Computed values

1. 2H-TaS₂: MS1 density of states within about 0.2 eV of the Fermi level 0.758 states/eV per atom